Computed values

When orthorhombic Y2Al3In3N8 (Cmm2, No. 35) is calculated with PBE, the mean electronic relative permittivity is 6.670.